First-principles data

r²SCAN gives the (10-12)[1-210] symmetric tilt grain boundary of hcp Re a minimum Re-Re distance of 2.60 Å.